According to r2SCAN, the (010) surface of Bi2FeSbO8 (Cmmm) (ending in 2 O over Bi2FeSbO4) has an outward displacement of the outermost O atoms relative to the slab centre of -0.27 Å.